transition-state theory on r2SCAN+rVV10 gives (cyclopentadienyl)tris(dimethylamido)hafnium adsorbed on a full inhibitor layer of butyl(dimethylamino)dimethylsilane (bound by SiMe2(nBu)(NMe2) → SiC8H20N* + ½ H2; 2.0 per nm²), less one molecule per cell, on W (110), bare (slab cell with a surface area of 1.48 nm²) (remark: not checked against measurements; it binds more strongly between the inhibitors; rates may be too high at low temperature; with estimated vibrations) a Arrhenius activation energy of molecular desorption (250 °C) of 0.86 eV, a log10 of the prefactor of molecular desorption in s⁻¹ (250 °C) of 19.1, a log10 of the rate constant of molecular desorption in s⁻¹ (150 °C) of 8.8, a log10 of the rate constant of molecular desorption in s⁻¹ (250 °C) of 10.8 and a log10 of the rate constant of molecular desorption in s⁻¹ (350 °C) of 12.1. transition-state theory on r2SCAN+rVV10 predicts that MoOF4 adsorbed on a full inhibitor layer of aniline (bound by aniline → C6H6N* + ½ H2; 4.5 per nm²), less one molecule per cell, on clean (100) surface of TiN (slab cell with a surface area of 1.78 nm²) (remark: not checked against measurements; with estimated vibrations) has a Arrhenius activation energy of molecular desorption (400 °C) of 3.71 eV, a log10 of the prefactor of molecular desorption in s⁻¹ (400 °C) of 18.4, a log10 of the rate constant of molecular desorption in s⁻¹ (250 °C) of -17.4, a log10 of the rate constant of molecular desorption in s⁻¹ (400 °C) of -9.4 and a log10 of the rate constant of molecular desorption in s⁻¹ (550 °C) of -4.3. transition-state theory on optB88-vdW//r2SCAN+rVV10 predicts that dimethylbis(methylcyclopentadienyl)hafnium adsorbed on a full inhibitor layer of aniline (bound by aniline + OH* → C6H6N* + H2O; 4.2 per nm²) on amorphous HfO2 with 6.7 OH per nm² (1.19 nm² cell) (remark: not checked against measurements; crowded by its periodic images; one patch of a glass that a learned potential made; with estimated vibrations) has a Arrhenius activation energy of molecular desorption (250 °C) of 0.85 eV, a log10 of the rate constant of molecular desorption in s⁻¹ (150 °C) of 8.2, a log10 of the rate constant of molecular desorption in s⁻¹ (250 °C) of 10.2 and a log10 of the rate constant of molecular desorption in s⁻¹ (350 °C) of 11.5. transition-state theory on HSE06-D3(BJ)//r2SCAN+rVV10 gives (dimethylamino)dimethyl(3,3,3-trifluoropropyl)silane adsorbed on amorphous SiO2 surface with an OH density of 4.1 nm⁻² (slab cell with a surface area of 1.45 nm²) (remark: not checked against measurements; one patch of a glass that a learned potential made; the slab has a lower form) a Arrhenius activation energy of molecular desorption (250 °C) of 1.15 eV, a log10 of the rate constant of molecular desorption in s⁻¹ (150 °C) of 5.8, a log10 of the rate constant of molecular desorption in s⁻¹ (250 °C) of 8.4, a log10 of the rate constant of molecular desorption in s⁻¹ (350 °C) of 10.2 and a log10 of the rate constant of molecular desorption in s⁻¹ (450 °C) of 11.4. transition-state theory on ωB97M-V//r2SCAN+rVV10 predicts that HfCl4 adsorbed on a full inhibitor layer of (dimethylamino)trimethylsilane (bound by SiMe3(NMe2) + H* → SiC3H9* + C2H7N; 3.0 per nm²), less one molecule per cell, on hydroxylated (-111) surface of monoclinic ZrO2, with 4.5 bridging OH groups per nm² (slab cell with a surface area of 1.33 nm²) (remark: not checked against measurements; with estimated vibrations) has a Arrhenius activation energy of molecular desorption (250 °C) of 2.49 eV, a log10 of the rate constant of molecular desorption in s⁻¹ (150 °C) of -12.4, a log10 of the rate constant of molecular desorption in s⁻¹ (250 °C) of -6.7 and a log10 of the rate constant of molecular desorption in s⁻¹ (350 °C) of -2.8. transition-state theory on rev-vdW-DF2//r2SCAN+rVV10 gives dicarbonyl(cyclopentadienyl)cobalt adsorbed on Ru (0001), bare (slab cell with a surface area of 1.01 nm²) (remark: this method missed its lab check on desorption) a Arrhenius activation energy of molecular desorption (250 °C) of 3.31 eV, a log10 of the rate constant of molecular desorption in s⁻¹ (150 °C) of -20.0, a log10 of the rate constant of molecular desorption in s⁻¹ (250 °C) of -12.5, a log10 of the rate constant of molecular desorption in s⁻¹ (350 °C) of -7.4 and a log10 of the rate constant of molecular desorption in s⁻¹ (450 °C) of -3.7. transition-state theory on r2SCAN+rVV10 gives (cyclopentadienyl)tris(dimethylamido)hafnium adsorbed on a full inhibitor layer of acetic acid (bound by AcOH + NH2* → C2H3O2* + NH3; 4.3 per nm²) on a-Si3N4 slab terminated by NH2 (4.3 nm⁻²) and NH (4.3 nm⁻²) (slab cell with a surface area of 1.16 nm²) (remark: not checked against measurements; one patch of a glass that a learned potential made; the slab has a lower form; with estimated vibrations) a Arrhenius activation energy of molecular desorption (250 °C) of 0.76 eV, a log10 of the prefactor of molecular desorption in s⁻¹ (250 °C) of 19.1, a log10 of the rate constant of molecular desorption in s⁻¹ (150 °C) of 10.0, a log10 of the rate constant of molecular desorption in s⁻¹ (250 °C) of 11.7 and a log10 of the rate constant of molecular desorption in s⁻¹ (350 °C) of 12.9. transition-state theory on optB88-vdW//r2SCAN+rVV10 gives MoO2Br2 adsorbed on bare (001) face of TiSi2 in the C54 structure (Strukturbericht notation) (slab cell with a surface area of 1.57 nm²) (remark: not checked against measurements; includes a rearrangement of the surface; the slab has a lower form) a Arrhenius activation energy of molecular desorption (250 °C) of 5.40 eV, a log10 of the rate constant of molecular desorption in s⁻¹ (150 °C) of -45.0, a log10 of the rate constant of molecular desorption in s⁻¹ (250 °C) of -32.7, a log10 of the rate constant of molecular desorption in s⁻¹ (350 °C) of -24.4 and a log10 of the rate constant of molecular desorption in s⁻¹ (450 °C) of -18.4. transition-state theory on HSE06-D3(BJ)//r2SCAN+rVV10 predicts that (dimethylamino)trimethylsilane adsorbed on GaN(0001) with 75% of the surface Ga atoms bearing OH and 25% bearing H2O (slab cell with a surface area of 1.05 nm²) (remark: not checked against measurements; the polar slab has an unscreened field; the slab has a lower form) has a Arrhenius activation energy of molecular desorption (250 °C) of 0.56 eV, a log10 of the rate constant of molecular desorption in s⁻¹ (150 °C) of 11.1 and a log10 of the rate constant of molecular desorption in s⁻¹ (250 °C) of 12.4. transition-state theory on r2SCAN+rVV10 predicts that acetic acid adsorbed on disordered RuO2 adlayer on Ru(0001) with surface OH coverage of 3.8 per nm² (model of native RuOx on Ru) (slab cell with a surface area of 1.57 nm²) (remark: not checked against measurements; one patch of a glass that a learned potential made) has a Arrhenius activation energy of molecular desorption (250 °C) of 1.42 eV, a log10 of the prefactor of molecular desorption in s⁻¹ (250 °C) of 17.7, a log10 of the rate constant of molecular desorption in s⁻¹ (150 °C) of 0.8, a log10 of the rate constant of molecular desorption in s⁻¹ (250 °C) of 4.0, a log10 of the rate constant of molecular desorption in s⁻¹ (350 °C) of 6.2 and a log10 of the rate constant of molecular desorption in s⁻¹ (450 °C) of 7.7. transition-state theory on optB88-vdW//r2SCAN+rVV10 predicts that MoCl5 adsorbed on a full inhibitor layer of pinacolborane (bound by HBpin → BC6H12O2* + ½ H2; 2.6 per nm²) on Mo (110), bare (slab cell with a surface area of 1.54 nm²) (remark: not checked against measurements; each molecule is taken to wait as the bound ion; the adsorbed precursor is ionized, so this holds only at about one per cell; with estimated vibrations) has a Arrhenius activation energy of molecular desorption (400 °C) of 1.90 eV, a log10 of the rate constant of molecular desorption in s⁻¹ (250 °C) of -1.5, a log10 of the rate constant of molecular desorption in s⁻¹ (400 °C) of 2.6 and a log10 of the rate constant of molecular desorption in s⁻¹ (550 °C) of 5.2. transition-state theory on optB88-vdW//r2SCAN+rVV10 predicts that H2O adsorbed on a full inhibitor layer of bis(dimethylamino)dimethylsilane (bound by SiMe2(NMe2)2 + H* → SiC4H12N* + C2H7N; 1.8 per nm²) on amorphous Al2O3 with 7.2 OH per nm² (1.11 nm² cell) (remark: r2SCAN+rVV10 missed its lab check on layers' densities and losses; one patch of a glass that a learned potential made; the slab has a lower form) has a Arrhenius activation energy of molecular desorption (250 °C) of 0.66 eV, a log10 of the rate constant of molecular desorption in s⁻¹ (150 °C) of 9.0, a log10 of the rate constant of molecular desorption in s⁻¹ (250 °C) of 10.6, a log10 of the rate constant of molecular desorption in s⁻¹ (350 °C) of 11.6 and a log10 of the rate constant of molecular desorption in s⁻¹ (450 °C) of 12.3.